First-principles data

a-C:H network whose H atomic fraction is 36% (represented by C₉₆H₅₄), reaction C=C + NH3 → C(NH2)-CH of one molecule with one C=C bond, at one 1.36 Å bond picked for a low transition state, with the attacked C bonded to 3 C, and the double bond's other C to 3 C at angles of 117° and 124° to the bond, with the molecule beside it, before it reacts / r2SCAN+rVV10 (remark: the glass is a bond-switching model) / Bader charge of the attacked C -0.06 e / Bader charge of the double bond's other C 0.01 e / Bader charge of the molecule's N -1.19 e / Bader charge of the transferred H 0.41 e